Computed values

Formula  Symmetry  Theory  Calculated minimum direct band gap with spin-orbit coupling [eV]
sodium zinc hafnium selenide (Na2ZnHf2Se6)  C2/m  r2SCAN+rVV10  1.71
Rb2SrI2Cl2  I4/mmm  r2SCAN+rVV10  4.18
C14H12N4PbS2  Pc  r2SCAN+rVV10  3.32
sodium lead indium chloride (NaPbInCl4)  P21/m  r2SCAN+rVV10  3.02
intermetallic TaPtAl  F-43m  r2SCAN  0.78
HgSiSe3  P-1  r2SCAN+rVV10  1.70
Cs3BiSb2O6  P-3m1  r2SCAN  1.17
calcium cerium iodide (CaCeI6)  C2/c  r2SCAN+rVV10  0.81
GaPaSnO6  P-31c  r2SCAN  3.11
potassium lithium platinum fluoride (K3Li2PtF9)  P-3m1  r2SCAN  2.99
Bi3O4Cl  P4/mmm  r2SCAN  1.77
cesium gold sulfide (Cs4Au6S5)  P31m  r2SCAN+rVV10  2.42